We ran r²SCAN on Sr2IrAuN (strontium iridium gold nitride) (#123) and found that its average net Bader charge per Sr atom is 1.41 e, its average net Bader charge per Ir atom is -0.33 e, its average net Bader charge per Au atom is -1.16 e and its average net Bader charge per N atom is -1.34 e.

We ran r²SCAN on HoBi2O4Cl (#123) and found that its average net Bader charge per Ho atom is 2.25 e, its average net Bader charge per Bi atom is 1.89 e, its average net Bader charge per O atom is -1.31 e and its average net Bader charge per Cl atom is -0.78 e.

We ran r²SCAN+U on K2MnF6 (P63mc) and found that its average net Bader charge per K atom is 0.91 e, its average net Bader charge per Mn atom is 2.25 e and its average net Bader charge per F atom is -0.68 e.

We ran r²SCAN+rVV10 on La6C2N (#12) and found that its average net Bader charge per La atom is 0.96 e, its average net Bader charge per C atom is -1.97 e and its average net Bader charge per N atom is -1.80 e.